Relaxed structures from a DFT study of interstitial C near the interface of SiO2 on 4H-SiC(1-100)

They can include metastable forms and reference structures, such as a clean host or a free molecule. Learned potentials proposed many of the starting structures, and made any amorphous part.

A periodic cell (C161H8O138Si224), relaxed in HSE06:
531
Lattice="12.3112 10.0772 0 -12.3112 10.0772 0 -0.1149 0.7693 25.09" pbc="T T T"
Si -4.68 5.169 0.208
Si 4.531 5.279 0.184
C -4.539 7.074 0.212
C 7.77 7.074 0.212
C -7.692 7.189 0.15
C 4.612 7.193 0.169
H -9.268 10.03 0.183
H 3.044 10.03 0.191
Si -4.681 15.247 0.195
Si 4.544 15.35 0.188
C 1.494 17.254 0.236
Si 1.485 5.296 0.332
C 1.496 7.186 0.256
Si 1.496 15.361 0.312
Si -1.554 5.147 0.372
C -1.562 7.04 0.383
Si -1.556 15.223 0.361
C -1.563 17.117 0.37
Si 3.032 2.786 1.132
C -3.151 4.543 1.146
Si -9.246 7.759 1.128
Si -6.138 7.77 1.062
Si 3.064 7.763 1.145
Si 6.172 7.771 1.067
Si -6.208 12.768 1.149
Si 3.039 12.858 1.149
C -3.152 14.62 1.139
C -6.23 14.654 1.059
C 6.085 14.654 1.073
Si -0.01 2.65 1.174
Si -3.119 2.698 1.244
C -0.003 4.537 1.192
C 3.041 4.679 1.196
Si -3.09 7.758 1.214
Si -0.024 7.761 1.199
Si 9.221 7.758 1.209
C -9.261 9.628 1.205
C -0.069 9.64 1.212
C 3.051 9.631 1.214
C -6.136 9.654 1.174
C -3.111 9.654 1.199
C 6.174 9.655 1.178
C 9.198 9.653 1.198
Si -0.008 12.727 1.173
Si -3.119 12.775 1.241
Si 6.105 12.768 1.158
C 0 14.613 1.177
C 3.046 14.753 1.195
Si -0.024 17.835 1.189
C -0.07 19.714 1.206
C 1.536 2.086 2.039
Si -7.712 10.279 2.03
Si 4.6 10.28 2.038
C -7.755 12.179 2.011
C 1.536 12.165 2.046
C 4.561 12.178 2.024
C -1.561 2.08 2.084
Si -10.805 10.27 2.05
Si -4.64 10.268 2.103
Si -1.581 10.265 2.111
Si 1.507 10.272 2.057
Si 7.671 10.267 2.105
Si 10.73 10.263 2.109
C -4.672 12.164 2.078
C -1.561 12.159 2.083
C 7.641 12.163 2.082
Si -6.195 5.218 2.888
Si -3.125 5.213 2.928
Si 6.116 5.217 2.881
C -6.157 7.117 2.861
C 3.059 7.139 2.93
C 6.155 7.116 2.863
Si -3.125 15.29 2.923
C -0.019 17.178 2.947
C 3.06 17.216 2.919
Si -0.022 5.202 2.961
Si 3.051 5.252 2.958
C -3.098 7.108 2.961
C -0.02 7.102 2.955
Si -0.02 15.278 2.951
Si 3.052 15.329 2.956
C -3.096 17.185 2.957
Si -1.564 2.704 3.843
Si 1.519 2.707 3.822
C -4.661 4.595 3.811
C -1.578 4.591 3.825
C 1.518 4.596 3.85
C 4.591 4.6 3.811
Si -4.643 7.736 3.819
Si -1.559 7.733 3.846
Si 1.518 7.747 3.833
Si 7.67 7.735 3.819
Si -7.703 7.753 3.787
Si 4.609 7.752 3.791
C -10.806 9.635 3.827
C -7.711 9.641 3.81
C 1.505 9.635 3.832
C 4.601 9.64 3.815
Si -7.736 12.787 3.802
Si -4.655 12.784 3.836
Si -1.564 12.782 3.842
Si 1.518 12.784 3.825
Si 4.577 12.788 3.81
Si 7.657 12.784 3.839
C -4.662 14.672 3.806
C -1.577 14.669 3.819
C 1.517 14.674 3.847
C 4.591 14.678 3.814
Si -1.557 17.809 3.842
Si 1.519 17.824 3.827
C -4.638 9.624 3.856
C -1.57 9.622 3.864
C 7.674 9.623 3.857
C 10.742 9.62 3.862
Si -0.025 0.184 4.727
C -0.024 2.081 4.714
Si -9.259 10.261 4.702
Si -6.184 10.265 4.712
Si -3.103 10.26 4.74
Si -0.026 10.262 4.729
Si 3.053 10.262 4.705
Si 6.129 10.264 4.715
Si 9.209 10.259 4.74
C -9.262 12.157 4.702
C -6.195 12.158 4.693
C -3.106 12.158 4.721
C -0.025 12.16 4.715
C 3.049 12.158 4.705
C 6.118 12.158 4.697
C 9.206 12.156 4.722
Si -4.649 5.227 5.591
Si -1.572 5.226 5.601
Si 1.509 5.226 5.622
Si 4.592 5.227 5.587
C -7.712 7.125 5.574
C -4.642 7.119 5.594
C -1.563 7.116 5.616
C 1.514 7.12 5.614
C 4.601 7.123 5.577
C 7.671 7.118 5.593
Si -4.649 15.303 5.589
Si -1.571 15.303 5.598
Si 1.508 15.304 5.62
Si 4.59 15.306 5.588
C -1.561 17.193 5.613
C 1.514 17.198 5.609
Si -0.032 2.707 6.485
C -3.104 4.595 6.484
C -0.041 4.596 6.5
C 3.055 4.596 6.497
Si -6.177 7.746 6.474
Si -3.102 7.744 6.493
Si -0.029 7.743 6.506
Si 3.061 7.742 6.485
Si 6.136 7.745 6.475
C -9.263 9.631 6.48
C -6.179 9.633 6.482
C -3.097 9.632 6.506
C -0.029 9.631 6.5
C 3.049 9.631 6.481
C 6.134 9.632 6.483
C 9.216 9.631 6.506
Si -9.267 12.782 6.472
Si -6.186 12.782 6.46
Si -3.101 12.784 6.493
Si -0.034 12.785 6.486
Si 3.044 12.783 6.473
Si 6.126 12.782 6.461
Si 9.212 12.783 6.493
C -6.188 14.669 6.465
C -3.104 14.673 6.482
C -0.041 14.674 6.499
C 3.054 14.674 6.497
C 6.122 14.67 6.466
Si -3.101 17.82 6.492
Si -0.029 17.82 6.505
Si 3.06 17.82 6.483
C -0.028 19.707 6.5
C -7.722 12.155 7.325
C 4.589 12.155 7.325
C -1.559 2.088 7.395
C 1.499 2.079 7.356
Si -10.803 10.262 7.376
Si -7.722 10.26 7.354
Si -4.639 10.265 7.37
Si -1.559 10.267 7.396
Si 1.508 10.263 7.375
Si 4.59 10.26 7.353
Si 7.674 10.264 7.37
Si 10.754 10.266 7.397
C -4.647 12.158 7.351
C -1.56 12.166 7.396
C 1.497 12.157 7.356
C 7.666 12.157 7.351
C -6.168 7.118 8.242
C 6.145 7.116 8.243
Si -6.189 15.302 8.233
Si 6.122 15.303 8.232
Si -3.101 5.229 8.261
Si -0.049 5.226 8.281
Si 3.054 5.223 8.282
C -3.101 7.122 8.267
C -0.038 7.119 8.289
C 3.062 7.117 8.269
Si -3.102 15.306 8.262
Si -0.051 15.304 8.282
Si 3.053 15.301 8.282
C -3.099 17.198 8.267
C -0.038 17.196 8.289
C 3.061 17.195 8.269
Si 1.487 2.697 9.124
C -4.655 4.596 9.09
C 1.489 4.588 9.147
Si -7.69 7.733 9.14
Si -4.637 7.75 9.148
Si 4.622 7.732 9.139
Si 7.675 7.748 9.148
C -7.716 9.616 9.118
C -4.631 9.635 9.14
C 4.596 9.615 9.117
C 7.682 9.633 9.14
Si -7.719 12.782 9.076
Si -4.648 12.786 9.118
Si 1.486 12.775 9.123
Si 4.593 12.782 9.075
Si 7.664 12.786 9.116
C -4.655 14.673 9.093
C 1.488 14.666 9.148
Si -1.558 2.713 9.182
C -1.583 4.606 9.208
C 4.608 4.594 9.164
Si -1.581 7.749 9.183
Si 1.513 7.743 9.151
C -10.81 9.63 9.154
C -1.554 9.639 9.173
C 1.501 9.629 9.152
C 10.758 9.638 9.175
Si -1.559 12.791 9.183
C -1.584 14.683 9.211
C 4.608 14.672 9.162
Si -1.581 17.826 9.185
Si 1.513 17.82 9.153
C -9.258 12.123 9.907
C 3.052 12.123 9.903
C 6.11 12.147 9.947
Si -9.252 10.227 10.006
Si 3.061 10.226 10.002
Si -6.183 10.266 9.986
Si -3.094 10.275 10.04
Si 6.129 10.265 9.984
Si 9.217 10.274 10.041
C -6.203 12.148 9.951
C -3.116 12.158 10.014
C 9.196 12.157 10.011
C -0.014 2.098 10.103
Si -0.022 10.271 10.081
C -0.014 12.175 10.103
Si -0.022 20.347 10.085
Si -4.664 5.236 10.834
Si -4.665 15.312 10.839
Si 1.48 5.235 10.913
C -7.646 7.114 10.924
C -4.632 7.135 10.93
C 1.517 7.125 10.927
C 4.664 7.113 10.922
C 7.679 7.134 10.931
Si 1.479 15.312 10.915
C 1.516 17.203 10.93
Si 4.647 5.22 10.974
Si -1.595 5.258 11.013
C -1.603 7.152 10.989
Si -1.597 15.335 11.019
Si 4.648 15.298 10.972
C -1.604 17.229 10.993
Si -9.277 12.775 11.604
Si 3.035 12.776 11.598
C 3.032 4.586 11.734
C -6.174 9.681 11.75
C 6.137 9.679 11.747
Si -6.246 12.754 11.703
Si 6.068 12.753 11.697
C 3.033 14.664 11.731
C -3.193 4.566 11.771
Si 3.109 7.695 11.766
Si -6.137 7.808 11.823
Si -0.032 7.762 11.802
Si 6.172 7.806 11.82
C -9.238 9.568 11.789
C 3.075 9.567 11.783
C -3.091 9.698 11.828
C 9.219 9.698 11.829
Si -3.103 12.765 11.784
Si 9.208 12.765 11.779
C -6.106 14.627 11.847
C -3.195 14.643 11.78
C 6.207 14.626 11.84
Si -0.034 17.838 11.808
Si 3.11 17.773 11.769
Si -0.014 2.754 11.916
C -0.048 4.65 11.923
Si -3.141 7.822 11.867
C -0.018 9.626 11.876
Si -0.013 12.829 11.919
C -0.048 14.725 11.927
Si -3.143 17.899 11.872
C -0.021 19.703 11.883
C 1.612 2.051 12.646
Si -7.72 10.28 12.641
Si 4.592 10.28 12.636
C 1.616 12.127 12.644
C -7.798 12.17 12.583
C -4.709 12.201 12.622
C 4.515 12.169 12.572
C 7.603 12.201 12.62
C -1.578 2.093 12.699
Si -10.743 10.221 12.689
Si 1.571 10.221 12.68
Si -4.664 10.336 12.655
Si 7.646 10.335 12.656
C -1.577 12.165 12.704
Si -1.55 10.293 12.78
Si 10.758 10.3 12.783
O -3.616 4.944 13.124
O -3.621 15.02 13.133
O 3.279 6.921 13.217
O 3.285 16.999 13.22
O -0.077 7.104 13.302
O -0.079 17.174 13.306
Si 2.983 5.332 13.438
O 6.371 7.506 13.447
Si 2.99 15.41 13.435
O -5.929 7.514 13.452
O -3.347 7.573 13.498
Si -5.161 14.521 13.511
Si 7.156 14.523 13.498
O -3.358 17.651 13.502
Si 0.076 5.51 13.61
Si 0.082 15.582 13.617
H -1.648 2.48 13.724
H -1.645 12.554 13.729
O 2.117 2.528 13.925
O 2.126 12.602 13.923
O -4.997 12.909 13.862
O 7.315 12.913 13.857
H -7.677 9.829 14.046
H 4.632 9.831 14.041
Si -8.555 12.855 14.117
Si 3.765 12.854 14.105
O 1.558 5.249 14.18
O -10.579 9.719 14.22
O -4.704 9.738 14.171
O 1.735 9.713 14.21
O 7.595 9.733 14.171
O 1.568 15.323 14.179
O 3.992 4.401 14.315
Si -4.659 8.113 14.324
Si 7.635 8.107 14.324
O 4.003 14.478 14.305
O -1.489 9.83 14.351
O 10.806 9.865 14.359
O -5.675 5.122 14.831
O -0.924 5.107 14.81
O -0.901 15.166 14.826
O -5.689 15.182 14.85
O -8.133 12.159 15.486
O 4.208 12.16 15.467
O 2.791 7.736 15.74
Si 1.768 9.002 15.657
Si 1.723 19.075 15.665
O 2.742 17.806 15.752
O 7.6 7.838 15.917
O -4.662 7.855 15.92
Si -1.124 9.425 15.881
O 0.191 18.62 15.928
Si -1.163 19.516 15.891
O 0.24 8.542 15.957
Si 6.098 15.25 16.348
O -1.293 3.109 16.442
Si -0.977 4.694 16.372
O -7.258 6.411 16.403
Si -0.958 14.779 16.397
Si -6.208 15.22 16.378
O 5.066 6.387 16.468
O -1.298 13.199 16.493
O -2.354 8.693 16.596
O 9.876 8.74 16.56
O 2.303 10.096 16.738
Si -8.349 7.512 16.809
Si 3.985 7.516 16.828
O -10.066 10.08 16.766
O -0.806 10.716 16.774
O 11.486 10.709 16.811
Si -8.123 12.901 16.925
Si 4.217 12.912 16.899
O 5.497 13.869 16.937
O -6.828 13.843 16.962
O 2.955 3.849 17.119
O 0.448 4.931 17.145
O -2.189 5.455 17.103
O -7.721 9.013 17.07
O 4.635 9.009 17.079
O 2.969 13.919 17.088
O -2.171 15.566 17.097
O -4.898 5.312 17.223
Si -3.806 8.382 17.23
Si 8.451 8.388 17.224
O 0.469 14.997 17.172
O -4.878 15.331 17.238
Si -0.626 2.052 17.467
Si -0.607 12.117 17.473
O 0.926 2.425 17.707
Si -8.752 10.123 17.721
Si 3.613 10.144 17.701
O 0.948 12.486 17.693
Si 1.525 3.923 17.845
Si 1.555 13.98 17.843
O -8.159 11.622 17.928
O 4.213 11.638 17.905
Si -3.534 5.561 17.996
O -4.519 9.671 17.965
O 7.711 9.661 17.963
Si -3.514 15.639 17.994
O 3.248 7.113 18.218
O 3.282 17.141 18.215
O -3.645 7.168 18.325
O -3.675 17.247 18.313
O -0.54 18.028 18.826
O -1.284 2.198 18.927
O -1.239 12.199 18.947
O -3.491 4.405 19.145
O -9.13 9.538 19.192
O 3.218 9.606 19.177
O -3.413 14.488 19.151
O 1.79 4.323 19.386
O 1.863 14.332 19.389
Si -8.869 7.968 19.548
Si -4.27 10.246 19.497
Si 7.904 10.276 19.488
Si 3.333 8.028 19.552
O -2.709 9.81 19.631
O 9.477 9.951 19.665
O -4.388 11.905 19.773
O 7.758 11.936 19.763
O -7.344 7.791 20.023
C -0.507 18.229 20.022
O 4.798 7.756 20.162
Si -3.727 13.368 20.31
Si 8.476 13.37 20.301
O -0.617 8.18 20.359
Si -1.083 2.234 20.531
O 2.077 7.655 20.464
O -5.261 9.381 20.494
O 6.932 9.363 20.466
Si -1.013 12.235 20.548
O 2.346 17.55 20.606
Si 10.58 9.489 20.738
Si -1.648 9.38 20.763
Si 1.191 4.363 20.883
Si 1.298 14.319 20.9
O 0.137 3.15 21.039
O 0.251 13.102 21.038
O -2.483 2.829 21.064
O 0.404 5.773 21.061
Si 0.616 7.377 21.077
Si -6.15 8.113 21.052
Si 6.084 8.085 21.074
O -0.8 10.724 21.091
O 11.477 10.803 21.075
O -2.373 12.923 21.085
O 0.538 15.732 21.144
Si 0.82 17.322 21.091
O -5.321 6.739 21.276
O 6.943 6.714 21.251
O -4.514 14.288 21.43
O 7.729 14.295 21.439
O 2.417 4.152 21.957
O -2.644 8.954 21.952
O 9.651 8.984 21.951
O 2.516 14.121 21.98
Si -4.51 5.667 22.19
Si -4.509 15.749 22.165
O -3.054 6.407 22.399
O -3.067 16.52 22.356
O -6.872 8.368 22.469
O 5.475 8.35 22.539
O 0.642 18.017 22.531
O 0.628 7.917 22.586
Si -2.934 7.884 23.09
O -9.378 9.005 23.149
O 2.937 8.982 23.143
Si -2.937 17.979 23.083
Si 2.736 4.515 23.503
Si 2.784 14.549 23.517
Si -7.833 8.939 23.611
Si 4.473 8.937 23.634
O -5.006 5.479 23.734
Si 1.409 8.801 23.666
O -11.559 10.307 23.698
O 0.771 10.31 23.711
O -4.992 15.562 23.716
Si 1.404 18.883 23.652
O 4.086 5.423 23.766
O -7.323 10.492 23.75
O 4.972 10.498 23.761
O 4.125 15.469 23.778
O 1.455 5.428 23.924
O -4.313 8.233 23.925
O 8.007 8.243 23.931
O -1.812 10.949 23.917
O -4.653 10.977 23.883
O 7.648 10.981 23.885
O 10.489 10.95 23.916
O 1.501 15.48 23.907
H -1.621 15.578 24.04
H -1.61 5.499 24.054
O -1.665 8.126 24.071
O -1.656 18.198 24.055
Si -0.334 1.041 24.584
O 2.856 3.269 24.576
Si -0.325 11.117 24.587
Si -6.128 11.195 24.573
Si 6.175 11.198 24.578
Si -3.234 11.286 24.626
Si 9.069 11.288 24.626
O 2.879 13.318 24.602
O -0.095 2.656 24.786
O -0.087 12.733 24.786
O -6.344 12.802 24.762
O 5.963 12.804 24.77
O -3.224 12.906 24.832
O 9.081 12.908 24.834
